Simulation summary

Compound	Case	Theory	Remark	Result
CCHCHCCHCHCHCO* → CHCHCHCCHCHC* + CO* on Rh(211)	-	harmonic transition-state theory on RPBE//rev-vdW-DF2	-	lg(k_fwd/s⁻¹) at 200 °C 11.1; lg(k_fwd/s⁻¹) at 300 °C 11.5; lg(k_fwd/s⁻¹) at 400 °C 11.9; base-10 logarithm of the per-site reverse rate constant in s⁻¹ at 300 °C and unit coverages -1.3
the reaction Mo(C6H6)2* → Mo(cyclo[CCHCHCHCHCH])(C6H6)* + H* on Mo(110) precovered with 4.6 NH per nm²	1.75 nm² cell	harmonic transition-state theory on RPBE//rev-vdW-DF2	may be too fast, as any rise to the separated fragments isn't counted; the reactant is unbound in this method, so this means little	lg(k_fwd/s⁻¹) at 200 °C 5.5; lg(k_fwd/s⁻¹) at 300 °C 6.8; lg(k_fwd/s⁻¹) at 400 °C 7.8
loss of one H atom from adsorbed COH to the Ru(10-15) surface, leaving CO* and H*	-	harmonic transition-state theory on optB88-vdW//rev-vdW-DF2	the same calculation in rev-vdW-DF2 missed its lab check on barriers	lg(k_fwd/s⁻¹) at 200 °C 10.3; lg(k_fwd/s⁻¹) at 300 °C 10.7; lg(k_fwd/s⁻¹) at 400 °C 11.0; base-10 logarithm of the per-site reverse rate constant in s⁻¹ at 300 °C and unit coverages 1.1